First-principles data

Crystal  Space group  System  Method  Calculated VBM–CBM gap [eV]  expt.
Cd3AsBr3  Pm, No. 6  -  HSE06  1.6  -
BaSrCa2O2S2  P3m1, No. 156  -  WC  3.0  -
NbRhCu4  F-43m, No. 216  P = 6 GPa  HSE12  0.0  -
GeTiO4  Cc, No. 9  -1% (100) biaxial strain  GW (G0W0@r2SCAN)  7.1  -
CrRh2  P63/mmc  +2% biaxial strain in the (11-20) plane, other dimensions held  r²SCAN  0.0  -
CsNa2RhCl6  R-3, No. 148  -  r²SCAN  2.3  -
Ta3Sn  P4/mmm, No. 123  -  r²SCAN  0.0  Ta3Sn (A15, Pm-3n): band gap 0 eV (a metal, no gap)
KInTe2  I-4m2  -  GW (G0W0@HSE06)  1.8  -
HfAgIn  P63/mmc, No. 194  using the HfPdIn cell parameters  r2SCAN+SOC  0.0  -
Sr3Zn3BiAs2H3  R3, No. 146  -  LDA+U  1.1  -
AgMnInS3  P1, No. 1  -1% (001) biaxial strain  GGA-PBEsol  0.6  -
MgFeO2  P4/mmm, No. 123  -  GGA-PBEsol  0.0  -